Computed values

| compound | symmetry | system | theory | remark | result |
|---|---|---|---|---|---|
| CoPt$_2$ | #71 | - | r2SCAN meta-GGA | - | average Co Bader charge 0.66 e; average Pt Bader charge -0.33 e |
| Au$_2$CuPt | #99 | - | r2SCAN meta-GGA | - | imaginary part of the dielectric constant due to interband transitions at 0.5 eV 36; imaginary part of the dielectric constant due to interband transitions at 0.75 eV 34; imaginary part of the dielectric constant due to interband transitions at 1 eV 27; imaginary part of the dielectric constant due to interband transitions at 1.25 eV 28; imaginary part of the dielectric constant due to interband transitions at 1.5 eV 21; imaginary part of the dielectric constant due to interband transitions at 2 eV 15 |
| H$_5$K$_3$Pd | #127 | - | r2SCAN meta-GGA | - | formation energy from the elements -0.34 eV atom⁻¹ |
| Fe$_2$Ir$_7$Ru$_3$ | #69 | - | r2SCAN meta-GGA | - | Fe-projected spin moment magnitude from a calculation with spin-orbit coupling 3.15 μ_B |
| Cr$_2$MnO$_6$Zn | #146 | - | r²SCAN+U | - | atomic volume 9.8 A^3/atom |
| C$_8$H$_{17}$N$_3$O$_4$ | #4 | - | HSE06 hybrid DFT | - | calculated smallest direct gap 6.25 eV; calculated E$_g$^SOC 6.17 eV |
| CaLa$_2$O$_6$Sn | #148 | - | r2SCAN meta-GGA | - | compression modulus 111 GPa |
| Fe$_3$Ta$_4$ | #191 | - | r2SCAN meta-GGA | metallic, and in good metals electrons carry most of the heat | K/G 1.87; longitudinal sound velocity 4.91 km/s; transverse elastic wave velocity v$_t$ 2.74 km/s; average elastic wave velocity v$_m$ 3.05 km/s; Debye characteristic temperature 369 K; minimum phonon thermal conductivity 0.95 W/m-K |
| Fe2MnAl | P4mm | - | r2SCAN meta-GGA | - | d ln M/d ln V 0.78; bulk modulus of elasticity 116 GPa |
| LaCo2Ni3 | Pmma | - | r2SCAN meta-GGA | - | elastic stiffness constant C$_{11}$ 202 GPa; elastic stiffness constant C$_{12}$ 86.5 GPa; elastic stiffness constant C$_{13}$ 89.6 GPa; elastic stiffness constant C$_{22}$ 269 GPa; elastic stiffness constant C$_{23}$ 63.6 GPa; elastic stiffness constant C$_{33}$ 166 GPa |
| LaPd$_6$Si$_4$ | #187 | - | r2SCAN meta-GGA | - | maximum ρλ over the transport axes 24.4 ×10⁻¹⁶ Ω m² |
| La5Ge3Se | P63/mcm | - | r2SCAN meta-GGA | - | number of 5d electrons per lanthanum atom in filled states 2.0; centre of gravity of the occupied La 5d states with respect to the Fermi energy -2.14 eV; number of 4f electrons per lanthanum atom in filled states 0.2; centre of gravity of the occupied La 4f states with respect to the Fermi energy -1.50 eV; number of 4s electrons per germanium atom in filled states 1.4; centre of gravity of the occupied Ge 4s states with respect to the Fermi energy -7.73 eV |
| zinc-blende CoO | - | - | r²SCAN+U | - | average Co Bader charge 1.29 e; average O Bader charge -1.29 e |
| CuSe$_2$Ti$_6$ | #189 | - | r2SCAN meta-GGA | - | unscreened Drude ħω_p 2.27 eV; smallest principal value of unscreened ħω_p 1.17 eV; energy of the lowest-lying plasmon 11.24 eV; negative of the ratio of the real to the imaginary part of the permittivity at 633 nm 0.06; solar absorptivity of the opaque material 42 %; VLT (10 nm film) 22 % |
| Ba$_8$Bi$_{10}$O$_{27}$ | #148 | - | r2SCAN meta-GGA | - | DOS at E$_F$ 0.063 per eV per atom |
| C13H14O4 | P-1 | - | r²SCAN+rVV10 | - | energy separation between the two highest valence bands 0.00 eV |
| La2Rh4CuGa3 | P-4m2 | - | r2SCAN meta-GGA | - | real relative permittivity (n² − k²) at 633 nm -1.5; dielectric loss factor ε″ at 633 nm wavelength 25 |
| Cu$_3$La$_2$Zn$_2$ | #12 | - | r2SCAN meta-GGA | - | DOS at E$_F$ 0.70 per eV per atom |
| CaHf$_2$N$_4$Zn | #63 | - | r2SCAN meta-GGA | - | formation energy from the elements -1.44 eV atom⁻¹ |
| KSb(CO3)2 | C2/c | - | r2SCAN meta-GGA | - | number of 2p electrons per carbon atom in filled states 1.4; VBM-referenced center of mass of the occupied C 2p partial DOS -5.73 eV; number of 2p electrons per oxygen atom in filled states 4.8; VBM-referenced center of mass of the occupied O 2p partial DOS -3.11 eV |
| Ca$_2$IrRuSn$_4$ | #38 | - | r2SCAN meta-GGA | - | elastic stiffness constant C$_{11}$ 113 GPa; elastic stiffness constant C$_{12}$ 84.7 GPa; elastic stiffness constant C$_{13}$ 50.6 GPa; elastic stiffness constant C$_{22}$ 146 GPa; elastic stiffness constant C$_{23}$ 48.9 GPa; elastic stiffness constant C$_{33}$ 116 GPa |
| NaCu2SnF8 | Cmmm | - | r²SCAN+U | - | formation energy from the elements -2.29 eV atom⁻¹ |
| Y2IrSn6 | Cmmm | - | r2SCAN meta-GGA | - | ω$_p$ 4.29 eV; Fermi-surface rms average of v$_F$ 6.70 ×10⁵ m/s; resistivity–mean free path product (ρλ) 18.7 ×10⁻¹⁶ Ω m²; lowest Drude plasma frequency 3.17 eV; ħω_p (max) 5.24 eV; electrical resistivity times electron mean free path (ρ·λ) for transport along the best axis 13.2 ×10⁻¹⁶ Ω m² |
| Br$_2$Cl$_4$Cs$_2$Ta | #139 | - | r²SCAN+rVV10 | - | electron density-of-states effective mass 2.1 m_0; conduction band effective density of states N$_c$ at 300 K 7.5e+19 cm^-3; energy distance to the next-lowest conduction band with the same spin orientation 0.00 eV; opposite-spin CB edge relative to the overall CB minimum 0.38 eV; hole effective mass 1.9 m_0; DOS effective mass m*$_{DOS}$ (holes) 1.1 m_0 |
| double perovskite Ca$_2$FeIrO$_6$ | - | - | HSE06 hybrid DFT | - | calculated band gap E$_g$ 1.32 eV |
| BaGa$_2$InRu | #123 | recoil-free γ-ray resonance absorption by ruthenium-99 | r2SCAN meta-GGA | - | δ(Ru) relative to metallic Ru -0.33 mm/s; electric quadrupole interaction parameter eQV_zz for ruthenium 0.03 mm/s; V$_{zz}$(Ru) 0.41 ×10²¹ V/m²; EFG asymmetry parameter η at the Ru site 0.00 |
| KHfS2F | P21/m | - | r2SCAN meta-GGA | - | number of 3p electrons per potassium atom in filled states 6.0; VBM-referenced center of mass of the occupied K 3p partial DOS -12.53 eV; number of 5d electrons per hafnium atom in filled states 2.3; VBM-referenced center of mass of the occupied Hf 5d partial DOS -3.44 eV; number of 3p electrons per sulfur atom in filled states 4.8; VBM-referenced center of mass of the occupied S 3p partial DOS -1.70 eV |
| CaLa$_3$Pt$_3$ | #148 | - | r2SCAN meta-GGA | - | unscreened Drude ħω_p 2.01 eV; energy of the lowest-lying plasmon 11.20 eV; negative of the ratio of the real to the imaginary part of the permittivity at 633 nm 0.25; solar absorptivity of the opaque material 48 %; VLT (10 nm film) 50 %; hyperbolic bandwidth 0.00 eV |
| La$_2$MnPd$_3$Sb$_4$ | #115 | - | r2SCAN meta-GGA | - | V$_{zz}$(La) 3.73 ×10²¹ V/m²; EFG asymmetry parameter η at the La site 0.13; absolute value of eQV_zz/h at the lanthanum nucleus 18.6 MHz; highest-frequency La NQR line 3.97 MHz; V$_{zz}$(Mn) -1.12 ×10²¹ V/m²; EFG asymmetry parameter η at the Mn site 0.00 |
| Bi$_3$SbTe$_4$Y$_8$ | #166 | - | r²SCAN+rVV10 | metallic, and in good metals electrons carry most of the heat | K/G 1.73; longitudinal sound velocity 4.07 km/s; transverse elastic wave velocity v$_t$ 2.33 km/s; average elastic wave velocity v$_m$ 2.59 km/s; Debye characteristic temperature 248 K; minimum phonon thermal conductivity 0.50 W/m-K |
| Cu$_2$NbSn$_4$Ti | #99 | - | r2SCAN meta-GGA | - | color coordinate L* 80; a* 0.00; colour coordinate b* 3; CIELAB chroma C* 3 |
| BrI$_3$Pu | #74 | - | r²SCAN+rVV10 | - | nearest-neighbour bond length d(Pu–Br) 2.85 Å; nearest-neighbour bond length d(Pu–I) 2.90 Å |